DFT results

1. bare (111)-oriented copper surface, surface Cu atom (bonded to H and 9 Cu, and to Si of the adsorbate; 0.1 Å above the adsorbate-free surface's top heavy atom) beside the adsorbed product of the step SiH2Cl* → SiH2* + Cl* (earlier: SiH2Cl2 dissociates at its bond to Cl), adsorbed at an areal density of 1.14/nm²: PBEsol ΔSCF on r2SCAN+rVV10 geometries (remark: its lab check passed, but had no case like this; the product may have lower forms) core-level Cu 2p3/2 binding energy (from the Fermi level, calibrated to one measured line) 933.05 eV, core-level Cu 2p3/2 binding-energy shift (relative to the substrate's own line) 0.24 eV